Computed values

formula; symmetry; case; method; result; lab value
B2 MgTl; #221; -; WC; "DOS within ~0.2 eV of E_F 0.371 states/eV per atom; Fermi-surface average of v_F 13.36 10⁵ m/s; ħω_p (directional average) 8.832 eV; directionally averaged resistivity–mean free path product 8.927 10⁻¹⁶ Ω m²"; -
alpha-tungsten; -; -; PBEsol; "DOS within ~0.2 eV of E_F 0.450 states/eV per atom; Fermi-surface average of v_F 8.213 10⁵ m/s; G_VRH 157.6 GPa; VRH-averaged elastic modulus E 407.4 GPa; C11 548.3 GPa; C12 215.7 GPa"; shear modulus 150 GPa (soft), Young's modulus 415 GPa (polycrystal, annealed, 99.5 wt% W), C11 502 GPa (single crystal, 298 K), C12 198 GPa (cubic, single crystal, 293 K)
SnSi3C2Ge2; Cm; +1% uniaxial strain along [001]; PBE; DOS within ~0.2 eV of E_F 0.109 states/eV per atom; -
1T-titanium diselenide; #164; +0.5% biaxial strain in the (0001) plane; r2SCAN; "DOS within ~0.2 eV of E_F 0.233 states/eV per atom; Fermi-surface average of v_F 3.821 10⁵ m/s"; -
PbZnBiCl; P-6m2; -2% biaxial strain in the (0001) plane; rev-vdW-DF2; "DOS within ~0.2 eV of E_F 0.292 states/eV per atom; ⟨σ_∥⟩ (tension positive) -2.032 GPa"; -
VHf2NbC4; #47; -3% biaxial strain in the (001) plane; TPSS; DOS within ~0.2 eV of E_F 0.358 states/eV per atom; -
TiTaC2; R-3m; +1% biaxial strain in the (0001) plane, other dimensions held; r2SCAN; "DOS within ~0.2 eV of E_F 0.283 states/eV per atom; Fermi-surface average of v_F 7.086 10⁵ m/s"; -
Ni2AgCuAl2; #38; on the lattice of Ni2AgCuIn2; PBE; DOS within ~0.2 eV of E_F 0.436 states/eV per atom; -